Within r2SCAN+U, Na$_6$Co(SO$_4$)$_4$·4H$_2$O (P-1) is found to have a H–O nearest-neighbor distance of 0.98 Å, a S–O nearest-neighbor distance of 1.47 Å, a Co–O nearest-neighbor distance of 2.04 Å and a Na–O nearest-neighbor distance of 2.30 Å. PuAcRb$_2$Te$_4$ (P2/m) was studied in r2SCAN+rVV10, where its V/N equals 41 Å^3/atom.